First-principles data

[r²SCAN] Sn₂Ir₂Ce [P4/nmm] (remark: the magnetic order is undecided): net magnetic moment μ = 0.0 μ_B/atom
[r²SCAN] ordered ZnSn₀.₅Si₀.₅N₂ [Pmn2₁]: net magnetic moment μ = 0.0 μ_B/atom
[r²SCAN] garnet-type Ca₃Ga₂Ge₃O₁₂: net magnetic moment μ = 0.0 μ_B/atom
[r²SCAN] manganese bismuth selenide [C2/m]: net magnetic moment μ = 0.0 μ_B/atom
[HSEsol] GeTe₂O₆ [P2₁/c]: net magnetic moment μ = 0.0 μ_B/atom
[r²SCAN] Ti₄NiS₈ [C2/m]: net magnetic moment μ = 0.0 μ_B/atom
[r²SCAN] In₃Pt₂Sc₃ [Cmcm]: net magnetic moment μ = 0.0 μ_B/atom
[r2SCAN+U] UCuBa₂O₆ [I4/m]: net magnetic moment μ = 0.0 μ_B/atom
[r2SCAN+rVV10] SnSiTe2 [Pm]: net magnetic moment μ = 0.0 μ_B/atom
[HSE06] Be₄LiP₃ [Cmcm]: net magnetic moment μ = 0.0 μ_B/atom
[r²SCAN] Sn₂Rb₂O₃ [R-3m]: net magnetic moment μ = 0.0 μ_B/atom
[r2SCAN+D4] Au2Sb3 [R-3m]: net magnetic moment μ = 0.0 μ_B/atom
[r2SCAN+rVV10] Ba₃As₄ [Fdd2]: net magnetic moment μ = 0.0 μ_B/atom
[r²SCAN] ω-Al₇Cu₂Ir: net magnetic moment μ = 0.0 μ_B/atom
[r²SCAN] mercuric oxide [P6₃mc]: net magnetic moment μ = 0.0 μ_B/atom
[r²SCAN] C54 titanium digermanide: net magnetic moment μ = 0.0 μ_B/atom
[r²SCAN] Ti₄HfN₄ [I4/m]: net magnetic moment μ = 0.0 μ_B/atom
[GGA-PBEsol] Bi₃La₄Te [I4/mmm]: net magnetic moment μ = 0.0 μ_B/atom
[r²SCAN] Cu₅Ti [F-43m]: net magnetic moment μ = 0.0 μ_B/atom
[r²SCAN] AgZr₅Sb₃ [P6₃/mcm]: net magnetic moment μ = 0.0 μ_B/atom
[r²SCAN] TiCuKSe₃ [Cmcm]: net magnetic moment μ = 0.0 μ_B/atom
[HSE06] tetragonal lithium metaborate: net magnetic moment μ = 0.0 μ_B/atom
[r²SCAN] Sc₄Rb₂O₇ [P-31m]: net magnetic moment μ = 0.0 μ_B/atom
[rev-vdW-DF2] SbSiTe₃ [R-3]: net magnetic moment μ = 0.0 μ_B/atom